According to r²SCAN, LiNi8Ga3O16 in #6 has a decomposition energy ΔEd (compound minus competing phases) of 25 meV/atom and a density of states at the Fermi level of 0.23 per eV per atom.